First-principles data

Hf3P in Cmcm, neutral H interstitial, 24-atom cell by DFT-HSE06 → density of states within about 0.4 eV of the Fermi level 0.391 states/eV per atom
AgSn4Sb5 in I4/mmm, neutral Ag-on-Sn antisite (site 1 of 2), 50-atom cell by vdW-DF → density of states within about 0.4 eV of the Fermi level 0.497 states/eV per atom
PdPtCo₂Ge₂ in P4mm, no. 99, Co_Pt⁰, 24-atom cell by HISS → density of states within about 0.4 eV of the Fermi level 0.238 states/eV per atom, spin polarisation near the Fermi level 13.48 %, net spin moment of the cell 14.34 μB, largest spin moment on one atom 2.210 μB
Sb₄Se₃ in R3̄m, no. 166, Te_Se (site 3 of 3), 5.56% Te by r²SCAN+D3(BJ) → density of states within about 0.4 eV of the Fermi level 0.112 states/eV per atom
LaRuSn in C2/m, no. 12, v_La⁰, 36-atom cell by rev-vdW-DF2 → density of states within about 0.4 eV of the Fermi level 0.656 states/eV per atom
Al₂Co₂Ni₂CuAg in Cmmm, no. 65 by DFT-HSE06 → density of states within about 0.4 eV of the Fermi level 0.323 states/eV per atom, spin polarisation near the Fermi level -4.42 %, largest spin moment on one atom 1.934 μB
RhPtCu₂ in P4/mmm, no. 123 by DFT (LDA) → density of states within about 0.4 eV of the Fermi level 1.372 states/eV per atom
BaCa₂Mg in P4/mmm, no. 123, In_Mg, 1 in 8 by r²SCAN+D3(BJ)-ATM+SOC → density of states within about 0.4 eV of the Fermi level 1.102 states/eV per atom
Cu2Al3 in P-3m1, Sb substituting for Al (6-fold site), 1 in 18 by MN15-L → density of states within about 0.4 eV of the Fermi level 0.248 states/eV per atom
cubic zirconium nitride, Li_Zr, 6.25% Li by DFT-HSE06 → density of states within about 0.4 eV of the Fermi level 0.266 states/eV per atom
CoNi in P6̄m2, no. 187 by DFT (LDA) → density of states within about 0.4 eV of the Fermi level 1.165 states/eV per atom, spin polarisation near the Fermi level -63.94 %, largest spin moment on one atom 1.612 μB, magnetocrystalline anisotropy (positive for an easy axis) 0.068 meV/atom, magnetocrystalline anisotropy per volume (positive for an easy axis) 1.056 MJ/m³, orbital moment of the most magnetic element 0.074 μB; vs experiment: Co0.5Ni0.5 (alloy, Fm-3m): magnetic anisotropy constant = -0.0108 MJ/m³ (293 K, K1; composition in %); CoNi (Fm-3m): ordered moment = 1.8 μB (for Co, neutron diffraction)
Zr₃AlN₂ in P6₃/mmc, no. 194, Hf_Zr (6-fold site), 1 in 24 by optB88-vdW → density of states within about 0.4 eV of the Fermi level 0.451 states/eV per atom